## Al<sub>6</sub>AsSb<sub>5</sub>(1 0 0) surface in C2, thickness t = 6.4 Å
GGA-PBEsol results
work function Φ: 5.1 eV

## Mg4ScRh5 in P4/mmm, (110) surface, 8.8 Å film
r²SCAN+SOC results
mean density of states in a window of roughly ±0.2 eV centred on E<sub>F</sub>: 0.605 states/eV per atom

## WPd<sub>7</sub>Pt in Imm2
EAM (force field) results
compression modulus: 189 GPa

## ScTi<sub>5</sub>N<sub>6</sub> in C2/m, C on the N site (C<sub>N</sub>) (site 2 of 2), 1-in-24 replacement
HSE06 hybrid DFT results
remark: doubtful: it includes the strain energy of another functional's geometry
energy of substitution: 1.5 eV

## ScBi<sub>2</sub>SbSe<sub>6</sub>, As on the Se site (As<sub>Se</sub>) (site 2 of 6) in a sheet, 1-in-24 replacement
HISS results
remark: doubtful
conduction band minimum below the vacuum level: 6.1 eV

## IrNi<sub>5</sub>(0 1 0) surface in Amm2, thickness t = 6.4 Å
DFT-LDA results
magnetic moment: 0.6 Bohr magnetons per atom

## Ti2CrZn in P4/mmm, (110) surface, 10.8 Å film
TM results
mean density of states in a window of roughly ±0.2 eV centred on E<sub>F</sub>: 1.267 states/eV per atom

## KSc2F7 in Cmmm, Ti substituting for Sc, 25% Ti
HSE06 hybrid DFT results
unit-cell parameter a: 6.537 angstrom
lattice parameter b: 10.59 angstrom
c-axis lattice parameter: 4.044 angstrom
mean dopant-site bond length (CN = 7): 2.044 angstrom
volumetric strain based on volume per atom: -1.633 %

## ordered CdS<sub>0.5</sub>Se<sub>0.5</sub> in I2<sub>1</sub>2<sub>1</sub>2<sub>1</sub>, neutral missing Se atom (V<sub>Se</sub>) (site 2 of 2), 32-site supercell, all Δμ = 0 relative to the elemental phases
r²SCAN+rVV10 results
remark: doubtful: it includes the strain energy of another functional's geometry
E<sub>f</sub>: 3.2 eV

## ordered ZrTaSe<sub>3.5</sub>S<sub>0.5</sub> in P3m1, distant pair
r²SCAN+D3(BJ) results
mean density of states in a window of roughly ±0.4 eV centred on E<sub>F</sub>: 0.351 states/eV per atom
pair interaction energy E<sub>int</sub> (negative values indicate attraction): -0.127 eV

## IrRhPt4Al8 in P2/m
PET-OMat-S (machine-learned potential) results
Hill-averaged shear modulus G<sub>H</sub>: 85.63 GPa
VRH-averaged elastic modulus E: 218.6 GPa
highest phonon frequency at q = 0 for the cell used in the calculation: 402.9 cm^-1
mixing enthalpy with respect to R-3m RhPt<sub>2</sub>Al<sub>4</sub> and R-3m IrPt<sub>2</sub>Al<sub>4</sub>: 0.499 meV atom⁻¹
Poisson's ratio (Hill): 0.276
longitudinal acoustic velocity (polycrystalline average): 5.286 km s⁻¹

## Zr<sub>2</sub>V<sub>3</sub>Al in R-3m, neutral vanadium antisite on the Al site, calculated in a cell of 24 atoms
HSEsol results
mean density of states in a window of roughly ±0.4 eV centred on E<sub>F</sub>: 1.016 states/eV per atom